Calculated properties

We ran r2SCAN on TiNbSi4 (Pmma) and found that its longest distance from Si to its first shell of neighbours is 3.129 Å.